| crystal | case | functional | remark | W_cl inside Mo (interfacial Mo layer stays attached) [J m⁻²] |
|---|---|---|---|---|
| coincidence interface of Mo(110) with Ti-terminated TiN(111) | periodic interface cell with 14:13 surface cells, 0.8° between the lattices, TiN strain 0.2% × -2.7% | r²SCAN | not checked against measurements; an idealized interface | 6.05 |
| coincidence interface of Mo(110) with N-terminated WC-type TaN(0001) | periodic interface cell with 15:14 surface cells, 0.4° between the lattices, TaN strain 1.4% × -0.7% | GGA-PBEsol | not checked against measurements; an idealized interface | 6.15 |
| coincidence interface of Mo(110) with Si-terminated 3C-SiC(111) | periodic interface cell with 6:5 surface cells, 19.5° between the lattices, SiC strain 2.3% × 0.2% | RPBE | not checked against measurements; an idealized interface; its electronic or magnetic state is unsure | 5.27 |
| coincidence interface of Mo(110) with Ti(0001) | 15:14 surface unit cells, twist angle 0.4°, in-plane strain in Ti of 1.4% and -0.6% | RPBE | not checked against measurements; an idealized interface; the partner has distorted | 5.01 |
| coincidence interface of Mo(110) with β-Si3N4(0001) | periodic interface cell with 15:2 surface cells, 19.5° between the lattices, Si3N4 strain 3.6% × 1.5% | r²SCAN | not checked against measurements; an idealized interface; the partner is strained, as a thick film wouldn't be; a lower structure may exist | 5.85 |